Simulation summary

Calculations on the (111) face of rhodium with one ruthenium atom incorporated substitutionally in its first atomic layer with rev-vdW-DF2 yield a height of Ru above the clean surface's top atoms of -0.06 Å, a displacement of Ru from the lattice site of 0.06 Å, a distance from Ru to the nearest Rh of 2.60 Å, a Bader charge of Ru of 0.18 e and a largest displacement of a host atom of 0.03 Å.

Calculations on substitutional Ru at the Ti site 1.3 Å below the Al-terminated γ-TiAl(110) surface (indexing convention: 4 atoms per unit cell) with rev-vdW-DF2 yield a height of Ru above the clean surface's top atoms of -1.45 Å, a displacement of Ru from the lattice site of 0.14 Å, a distance from Ru to the nearest Ti of 2.63 Å, a distance from Ru to the nearest Al of 2.70 Å, a Bader charge of Ru of -2.31 e and a largest displacement of a host atom of 0.16 Å.

Calculations on Ru substituting for one Co atom in the top layer of Co/Si-terminated CoSi2(110) with rev-vdW-DF2 yield a height of Ru above the clean surface's top atoms of 0.20 Å, a displacement of Ru from the lattice site of 0.20 Å, a distance from Ru to the nearest Si of 2.41 Å, a Bader charge of Ru of -1.07 e and a largest displacement of a host atom of 0.10 Å.

With rev-vdW-DF2, we obtain for a single Ru-for-Ni substitution 5.0 Å under the mixed Ni–Si termination of NiSi(010) (unit cell with b < a < c) a height of Ru above the clean surface's top atoms of -4.96 Å, a displacement of Ru from the lattice site of 0.03 Å, a distance from Ru to the nearest Si of 2.33 Å, a distance from Ru to the nearest Ni of 2.71 Å, a Bader charge of Ru of -1.05 e and a largest displacement of a host atom of 0.09 Å.